Computed values

| formula | symmetry | case | functional | remark | result |
|---|---|---|---|---|---|
| V3CrMn | C2/c | Cu substituting for Mn, 1 in 6 | HSE06 | - | DOS within ~0.4 eV of E_F 0.443 states/eV per atom |
| Sc5ZrSb6 | C2/m | - | r2SCAN | - | DOS within ~0.4 eV of E_F 0.283 states/eV per atom |
| CoPdSi | P4/nmm | Ge-for-Si substitution (GeSi), 1 in 8 | r2SCAN | - | DOS within ~0.4 eV of E_F 0.814 states/eV per atom |
| Cu3Si2 | R-3m | neutral Si vacancy, 35-atom cell | vdW-DF3-opt2 | - | DOS within ~0.4 eV of E_F 0.307 states/eV per atom |
| Ba3ScBi2O9 | P-3m1 | Sb-for-Bi substitution (SbBi), 1 in 4 | SCAN | - | DOS within ~0.4 eV of E_F 0.113 states/eV per atom |
| HfTi2N3 | P4/nmm | C-for-N substitution (CN) (next to 6 Ti), 1 in 24 | OFR2 | - | DOS within ~0.4 eV of E_F 0.382 states/eV per atom |
| ScZrZn2 | Fm-3m | neutral Sc vacancy, 32-atom cell | r2SCAN | - | DOS within ~0.4 eV of E_F 0.780 states/eV per atom |
| AgAl6 | I4/mmm | - | LDA | - | DOS within ~0.4 eV of E_F 0.318 states/eV per atom |
| TiMoGe4 | Pmn2_1 | - | rVV10 | - | DOS within ~0.4 eV of E_F 0.577 states/eV per atom |
| Co7Pd | P-6m2 | neutral vacancy on the Co sublattice (VCo) (site 2 of 3), 24-atom cell | r2SCAN | doubtful: this method may have relaxed the cell to another structure than the given one | DOS within ~0.4 eV of E_F 0.745 states/eV per atom; spin polarisation near the Fermi level -66.75 %; total magnetization of the cell 38.56 μ_B; maximum local spin moment 2.038 μ_B |
| pentamagnesium digallide | C2/c | Zn-for-Ga substitution (ZnGa), 1 in 8 | PBEsol | - | DOS within ~0.4 eV of E_F 0.345 states/eV per atom |
| TiPd6Ni | P4/mmm | - | r2SCAN | - | DOS within ~0.4 eV of E_F 1.238 states/eV per atom |
| Fe3Co5 | R-3m | neutral interstitial B atom (B_i), 32-atom cell | r2SCAN+rVV10 | - | DOS within ~0.4 eV of E_F 0.611 states/eV per atom; spin polarisation near the Fermi level -55.52 %; total magnetization of the cell 70.11 μ_B; maximum local spin moment 3.051 μ_B |
| Ca2RuIrSn4 | Amm2 | Sr-for-Ca substitution (SrCa) (next to 3 Ir and 10 Sn), 1 in 8 | r2SCAN | - | DOS within ~0.4 eV of E_F 0.438 states/eV per atom |
| Ta3Mo5 | I4mm | neutral vacancy on the Ta sublattice (VTa) (next to 8 Mo and 6 Ta), 32-atom cell | MGGAC | - | DOS within ~0.4 eV of E_F 0.611 states/eV per atom |
| Sc6SbSe5 | C2/m | - | r2SCAN+SOC | - | DOS within ~0.4 eV of E_F 0.571 states/eV per atom |
| Y3ScRu6Ni2 | R3m | - | PBEsol | - | DOS within ~0.4 eV of E_F 0.866 states/eV per atom; formation energy referenced to the R-3m phases of Sc2Ru3Ni and Y2Ru3Ni 5.983 meV atom⁻¹ |
| Rh7Pt5 | C2/m | Fe-for-Rh substitution (FeRh) (next to 5 Pt and 7 Rh), 1 in 21 | HSE06 | - | DOS within ~0.4 eV of E_F 0.596 states/eV per atom; spin polarisation near the Fermi level -35.86 %; total magnetization of the cell 39.61 μ_B; maximum local spin moment 3.685 μ_B |
| IrRu4Ni3 | P2/m | - | LDA | - | DOS within ~0.4 eV of E_F 1.344 states/eV per atom |
| Ru2RhPt | P4mm | neutral vacancy on the Ru sublattice (VRu) (next to 4 Rh and 8 Ru), 32-atom cell | vdW-DF-cx | - | DOS within ~0.4 eV of E_F 1.191 states/eV per atom |
| RhIn2 | P4/mmm | - | WC | - | DOS within ~0.4 eV of E_F 0.497 states/eV per atom |
| HfTiMoPd | P4mm | neutral Hf-on-Pd antisite (HfPd), 32-atom cell | LAK | - | DOS within ~0.4 eV of E_F 0.676 states/eV per atom |
| TiFeSi | Pnma | - | vdW-DF3-opt2 | - | DOS within ~0.4 eV of E_F 0.563 states/eV per atom |
| Ba7Al13 | P-3m1 | In-for-Al substitution (InAl) (11-fold site), 1 in 26 | r2SCAN+SOC | - | DOS within ~0.4 eV of E_F 0.438 states/eV per atom |